crystal, symmetry, case, theory, result
YAgAu3, P21/m, -, r2SCAN meta-GGA, EFG asymmetry (Ag) 0.23
La3IrGa3Sn2, P-62m, -, r2SCAN meta-GGA, EFG asymmetry (La) 0.29; electric field gradient Vzz at Ir 2.09 ×10²¹ V/m²; EFG asymmetry (Ir) 0.00
Y3SbS, Cmcm, Mössbauer hyperfine parameters of 121Sb, r2SCAN+rVV10, EFG asymmetry (Sb) 0.29
Ba2Pd3PtIn4, P-4m2, -, r2SCAN meta-GGA, EFG asymmetry (Ba) 0.14; electric field gradient Vzz at Pt 20.0 ×10²¹ V/m²; EFG asymmetry (Pt) 0.00
NiPd2Pt, C2/m, -, r2SCAN meta-GGA, EFG asymmetry (Pd) 0.08
FeCo6Pt, C2/m, -, r2SCAN meta-GGA, EFG asymmetry (Fe) 0.69; electric field gradient Vzz at Pt 5.16 ×10²¹ V/m²; EFG asymmetry (Pt) 0.54
Ag2Au2Bi, C2/m, -, r2SCAN meta-GGA, EFG asymmetry (Ag) 0.14; electric field gradient Vzz at Au -4.46 ×10²¹ V/m²; EFG asymmetry (Au) 0.04; Au NQCC (absolute value) 59.0 MHz; highest nuclear quadrupole resonance frequency of gold 29.5 MHz
La3IrAl3Ge2, P-62m, -, r2SCAN meta-GGA, EFG asymmetry (La) 0.15; electric field gradient Vzz at Ir 0.83 ×10²¹ V/m²; EFG asymmetry (Ir) 0.00